Calculated properties

Calculations on Te5Y [P4/nmm] with r2SCAN+rVV10 yield an average in-plane plasma frequency of 8.54 eV.